single-layer In2Se3 (α-In2Se3 prototype), at -4% biaxial strain, in a form with sixfold metals and the middle anion moved along a lattice vector, on the polar form's lattice | DFT (r2SCAN) (remark: not checked against measurements) | relative energy with respect to the polar structure: -46.45 meV per 5-atom cell
single layer of In2S3 adopting an α-In2Se3-type lattice, at +1% biaxial strain, in a form with sixfold metals and the middle anion moved towards a lower metal, on the polar form's lattice | DFT (LDA) (remark: not checked against measurements) | relative energy with respect to the polar structure: -20.42 meV per 5-atom cell
an α-In2Se3-type monolayer of Ga2Se3, at -1% biaxial strain, in a form with sixfold metals and the middle anion centred (AbCaB), on the polar form's lattice | DFT (PBEsol) (remark: not checked against measurements; the gap closes away from the polar form, so it's sensitive to the k-mesh) | relative energy with respect to the polar structure: 311.58 meV per 5-atom cell